Computed values

crystal	symmetry	case	functional	remark	formation energy [eV]
Al5 As1 Ga3 N7	Cm	neutral vacant Ga site (site 1 of 3), 32-atom simulation cell, with respect to the elemental phases	DFT-PBEsol	-	1.36
Cr2 Mn1 O8 Te1	Cmmm	neutral Mn antisite on the Cr site, 24-atom simulation cell, with respect to the elemental phases	r²SCAN+rVV10	not the ground state	0.75
vanadium rhodium silicide V5RhSi2	P-4m2	neutral vacant vanadium site (site 1 of 2), 32-atom simulation cell, with respect to the elemental phases	PET-OMat-S (machine-learned potential)	-	1.91
Cd3 Mg3 S4 Te2	Cm	neutral vacant S site (site 3 of 4), 36-atom simulation cell, with respect to the elemental phases	PET-OMat-S (machine-learned potential)	-	2.64
Au2Ag intermetallic	I41/amd	neutral vacant Ag site, 24-atom simulation cell, Au-rich chemical potentials	r²SCAN+SOC	doubtful: it includes the strain energy of another functional's geometry	0.56
Ti3Pd4Al	Pmma	neutral Al vacancy, 32-atom cell, from the pure elements	DFT-r2SCAN	-	2.09
Ge1 La3 N1	C2/m	neutral vacant La site (13-fold site), 30-atom simulation cell, with respect to the elemental phases	r²SCAN+SOC	doubtful: it includes the strain energy of another functional's geometry	0.60
HfTiSi2O8	C222	neutral Hf vacancy, 48-atom cell, from the pure elements	DFT-HSE06	-	16.18
UNiGa5	P4/mmm	neutral Ni-on-Ga antisite (12-fold site), 28-atom cell, from the pure elements	DFT-PBEsol	not the ground state	0.48
SrLaIn	P63/mmc	neutral La-on-In antisite, 36-atom cell, from the pure elements	PET-MAD-S 1.6 (machine-learned potential)	-	2.56
Ga3 In5 Se7 Te1	P3m1	neutral Te antisite on the Ga site (site 2 of 3), 48-atom simulation cell, with respect to the elemental phases	DFT (LDA)	doubtful: it includes the strain energy of another functional's geometry	2.12
InGa4As4Sb	Cm	neutral As vacancy (site 4 of 4), 30-atom cell, from the pure elements	PET-OMat-S (machine-learned potential)	-	2.76
Cs2 H1 Sb1 Sn1	P-1	neutral Cu interstitial defect, 30-atom simulation cell, with respect to the elemental phases	BEEF-vdW	doubtful: it includes the strain energy of another functional's geometry	1.36
FePd9Ag2	P4/mmm	neutral H interstitial, 24-atom cell, from the pure elements	MS0	doubtful: it includes the strain energy of another functional's geometry	-0.05
Pt5Cu3 intermetallic	P1	neutral vacant Pt site (site 1 of 5), 24-atom simulation cell, Cu-rich chemical potentials	PET-MAD-S 1.6 (machine-learned potential)	-	1.18
Pd11Au4In9 intermetallic	Cmmm	neutral vacant In site (10-fold site), 48-atom simulation cell, with respect to the elemental phases	DFT-PBEsol	-	1.24
LaZnSi	P63/mmc	neutral La vacancy, 24-atom cell, from the pure elements	r²SCAN+SOC	-	4.15
cesium tin antimonide CsSnSb	C2/m	neutral vacant Cs site, 36-atom simulation cell, with respect to the elemental phases	DFT-PBEsol	-	1.55
HfZrSn2O8	Pm	neutral Zr-on-Sn antisite (site 1 of 2), 24-atom cell, from the pure elements	DFT-r2SCAN	-	-6.15
Ba6Pt2PdAu intermetallic	R3	neutral Pd antisite on the Pt site (site 1 of 2), 30-atom simulation cell, with respect to the elemental phases	DFT-r2SCAN	-	0.73
BaCa6Mg2	P4/mmm	neutral Ca vacancy (site 3 of 3), 36-atom cell, from the pure elements	optPBE-vdW	doubtful: it includes the strain energy of another functional's geometry	1.06
Mo2NiAl9	P1	neutral Mo-on-Al antisite (site 5 of 5), 36-atom cell, from the pure elements	r²SCAN+rVV10	doubtful: it includes the strain energy of another functional's geometry	0.65
As1 B3 P2	Pmm2	neutral As antisite on the B site (site 3 of 4), 24-atom simulation cell, with respect to the elemental phases	MS0	doubtful	4.62
strontium niobium oxide Sr6NbO8	Fm-3m	neutral vacant O site (5-fold site), 30-atom simulation cell, with respect to the elemental phases	LAK	doubtful: it includes the strain energy of another functional's geometry	6.54
barium zinc indium germanide Ba2Zn4InGe3	P-4m2	neutral vacant Ge site (4-fold site), 30-atom simulation cell, with respect to the elemental phases	DFT-r2SCAN	-	0.90
Cd5 Mg1 Se2 Te4	P3m1	neutral vacant Cd site (site 5 of 5), 36-atom simulation cell, with respect to the elemental phases	DFT-HSE06	doubtful: it includes the strain energy of another functional's geometry	4.23
tantalum titanium tin selenide TaTi2Sn2Se10	P3m1	neutral vacant Ti site (site 1 of 2), 45-atom simulation cell, with respect to the elemental phases	rVV10	-	4.43
BaLaO	P4/nmm	neutral La-on-Ba antisite, 24-atom cell, from the pure elements	DFT-r2SCAN	-	0.81
La3Au3Zn8 intermetallic	P-1	neutral Zn antisite on the La site (17-fold site), 28-atom simulation cell, with respect to the elemental phases	PET-MAD-S 1.6 (machine-learned potential)	-	2.65
C1 Si11	Pmm2	neutral vacant Si site (site 7 of 7), 48-atom simulation cell, Si-rich chemical potentials	DFT (LDA)	doubtful: it includes the strain energy of another functional's geometry	1.85
cadmium tin sulfide CdSn2S3	Imm2	neutral Cd self-interstitial, 30-atom simulation cell, with respect to the elemental phases	r²SCAN+rVV10	-	1.05
Ba2InGa7 intermetallic	P-4m2	neutral vacant Ba site, 30-atom simulation cell, with respect to the elemental phases	DFT-r2SCAN	doubtful	3.21